Within DFT (r2SCAN), Sr3HfTi2O9 in P4/mmm is found to have an effective mass of electrons of 0.67 m₀.